Computed values

[DFT-PBEsol] Rb₂Sn₂O₃ [R3̄m, rhombohedral], neutral rubidium monovacancy (site 2 of 2), pure-element reservoirs, 28-atom supercell: formation energy = 2.65 eV